orthorhombic Al7As3P3Sb [Imm2], neutral V_{As} defect (site 3 of 3), vs. pure elements, 28 atoms/cell / DFT-HSE06 (remark: doubtful: it includes the strain energy of another functional's geometry) / formation energy E_f 4.40 eV
Cu2SiO3 [Cmc21], (110) surface, 14.0 Å film / DFT-HSE06 / nearest-neighbor distance averaged over all atoms 1.714 Å / slab thickness d between the centres of the outermost atoms 14.01 Å / shortest interatomic contact 1.578 Å